First-principles data

DFT (r2SCAN) gives BaZnO2 (P3121) a mh* (harmonic average over directions) of 2.080 m_0.
rev-vdW-DF2 predicts that MoSeTe (No. 8) (-1.5% equibiaxial strain in (100), other strain components zero) (remark: doubtful) has a mh* (harmonic average over directions) of 0.892 m_0.
DFT (LDA) gives Sr2GeO2S2 (No. 12) (remark: doubtful) a mh* (harmonic average over directions) of 1.086 m_0.
DFT (PBEsol) gives Cd3Be2STe4 (No. 8) ([010]–[100] shear strain: +3%) a mh* (harmonic average over directions) of 0.270 m_0, a total energy per atom referenced to zero strain of 1.219 meV per atom and a shear component of the stress tensor of 0.486 GPa.
r2SCAN+D3(BJ) gives In2GaSe2S (P3m1) a mh* (harmonic average over directions) of 0.294 m_0.
DFT (PBEsol) predicts that Zn2GeSiN4 (No. 121) has a mh* (harmonic average over directions) of 1.222 m_0.
DFT (r2SCAN) predicts that Na3NbSe2Te2 (No. 42) has a mh* (harmonic average over directions) of 0.517 m_0.
DFT (r2SCAN) predicts that coesite (SiO2) (-0.8% (010) biaxial strain) has a mh* (harmonic average over directions) of 3.400 m_0, a total energy per atom referenced to zero strain of 1.421 meV per atom and an average in-plane normal stress (+ tensile, − compressive) of -2.024 GPa.
GLLB-SC predicts that CO2-III (No. 64) (ε_[100] = -2.4%, uniaxial) has a mh* (harmonic average over directions) of 3.720 m_0.
BLYP predicts that corundum-type In2O3 ([1-100]–[11-20] shear strain: +4.5%) (remark: doubtful) has a mh* (harmonic average over directions) of 1.567 m_0.
DFT (PBEsol) predicts that BaLaBiZrO6 (No. 146) has a mh* (harmonic average over directions) of 1.706 m_0 and a median photon energy hν for optical transitions of 6.844 eV.
BEEF-vdW predicts that ScF3 (P63/mmc) (on the lattice of YF3) has a mh* (harmonic average over directions) of 3.014 m_0.
DFT (LDA) gives S (No. 15) ([010]–[001] shear strain: +3%) a mh* (harmonic average over directions) of 0.305 m_0, a total energy per atom referenced to zero strain of 0.983 meV per atom and a shear component of the stress tensor of 0.484 GPa.
DFT (PBEsol) predicts that Cd2GeO4 (No. 122) has a mh* (harmonic average over directions) of 1.685 m_0, a G_VRH of 17.35 GPa, a modulus of elasticity (Hill average) of 48.48 GPa, an elastic modulus C11 of 93.62 GPa and an elastic modulus C12 of 76.20 GPa.
rVV10 gives C6H6BIO2 (No. 2) (external pressure of 1 GPa) (remark: doubtful) a mh* (harmonic average over directions) of 2.773 m_0.
hybrid DFT (HSE06) gives CaS2 (No. 15) (remark: doubtful) a mh* (harmonic average over directions) of 1.053 m_0.
DFT (PBEsol) gives K2PdCd2Cl8 (No. 12) (remark: doubtful) a mh* (harmonic average over directions) of 2.547 m_0.
mBEEF gives baddeleyite TiO2 (+3% [010] uniaxial strain, lateral dimensions fixed) a mh* (harmonic average over directions) of 1.118 m_0. Experimentally, unstrained TiO2 (anatase, I41/amd) has a hole mass of 0.8 m_e (298 K).
r2SCAN+D3(BJ) predicts that Se (C2/c) (+1% biaxial strain in the (001) plane, other dimensions held) has a mh* (harmonic average over directions) of 1.828 m_0, a total energy per atom referenced to zero strain of 0.447 meV per atom and an average in-plane normal stress (+ tensile, − compressive) of 0.307 GPa. As measured, unstrained Se (trigonal, P3121) has a hole mass of 1.4 m_e (density-of-states).
DFT (PBEsol) predicts that BaNb2O6 (No. 51) has a mh* (harmonic average over directions) of 1.988 m_0.
DFT (PBEsol) predicts that NiLi2Mn2O6 (No. 146) (remark: doubtful) has a mh* (harmonic average over directions) of 5.760 m_0.
r2SCAN+D3(BJ) predicts that C6H4S4 (P21/c) (at 4.5 GPa) has a mh* (harmonic average over directions) of 1.454 m_0.
HLE17 predicts that Ba2BiNbO6 (R3) has a mh* (harmonic average over directions) of 2.352 m_0.
r2SCAN+D4 gives C9H3Cl2NO2S (C2/c) a mh* (harmonic average over directions) of 8.129 m_0.
DFT (PBEsol) gives La2Hf2SiO9 (No. 12) (remark: doubtful) a mh* (harmonic average over directions) of 1.794 m_0.
MS0 gives Pb2SnZnS4 (No. 6) (external pressure of 2 GPa) a mh* (harmonic average over directions) of 0.507 m_0.
SOGGA11 predicts that Cs4RbAgO2Se (No. 123) (remark: doubtful) has a mh* (harmonic average over directions) of 2.783 m_0.
r2SCAN+rVV10 predicts that AlBN2 (Pmm2) (at 2 GPa) has a mh* (harmonic average over directions) of 1.315 m_0.
DFT (LDA) gives GeH3Cl (No. 36) (+2% (001) biaxial strain) a mh* (harmonic average over directions) of 1.561 m_0.
DFT (PBEsol) gives Au2CuPO4 (No. 1) (constrained to the Au2CuAsO4 lattice) a mh* (harmonic average over directions) of 1.244 m_0.
DFT (r2SCAN) predicts that chalcopyrite AgInS2 (I-42d) (-1.5% uniaxial strain along [110], other dimensions held) has a mh* (harmonic average over directions) of 0.357 m_0, a total energy per atom referenced to zero strain of 1.584 meV per atom and a longitudinal stress in uniaxial tension (+) or compression (−) of -1.305 GPa.
rev-vdW-DF2 gives SiSe2 (No. 72) (+1.5% [100] uniaxial strain, lateral dimensions fixed) (remark: doubtful: it relaxed to a cell whose proportions differ from the given one's by over 8%) a mh* (harmonic average over directions) of 1.274 m_0, a total energy per atom referenced to zero strain of 0.150 meV per atom and a longitudinal stress in uniaxial tension (+) or compression (−) of 0.229 GPa.